Calculated properties

scalar-relativistic r2SCAN run on two-atom system of uncharged Cl and Pb in free space, state: lowest found, ratio: interaction energy / unscreened nuclear repulsion energy (remark: not checked against measurements) finished: Coulomb screening function at an internuclear distance of 0.7 Å = 0.0236, Coulomb screening function at an internuclear distance of 0.8 Å = 0.0164, Coulomb screening function at an internuclear distance of 0.9 Å = 0.0116
scalar-relativistic r2SCAN run on an isolated pair of neutral S and I atoms, lowest electronic state found, the interaction energy over the bare nuclei's repulsion (remark: not checked against measurements) finished: Coulomb screening function at an internuclear distance of 2 Å = -0.000220, Coulomb screening function at an internuclear distance of 2.2 Å = -0.000444
scalar-relativistic r2SCAN run on an isolated pair of neutral Pd and Ba atoms, lowest electronic state found, the interaction energy over the bare nuclei's repulsion (remark: not checked against measurements) finished: Coulomb screening function at an internuclear distance of 0.8 Å = 0.0150, Coulomb screening function at an internuclear distance of 0.9 Å = 0.0106, Coulomb screening function at an internuclear distance of 1 Å = 0.00731, Coulomb screening function at an internuclear distance of 1.1 Å = 0.00497, Coulomb screening function at an internuclear distance of 1.2 Å = 0.00337, Coulomb screening function at an internuclear distance of 1.3 Å = 0.00226
scalar-relativistic r2SCAN run on two-atom system of uncharged Kr and Au in free space, state: lowest found, ratio: interaction energy / unscreened nuclear repulsion energy (remark: not checked against measurements) finished: Coulomb screening function at an internuclear distance of 0.35 Å = 0.0829, Coulomb screening function at an internuclear distance of 0.4 Å = 0.0654, Coulomb screening function at an internuclear distance of 0.45 Å = 0.0518, Coulomb screening function at an internuclear distance of 0.5 Å = 0.0409, Coulomb screening function at an internuclear distance of 0.6 Å = 0.0262, Coulomb screening function at an internuclear distance of 0.7 Å = 0.0177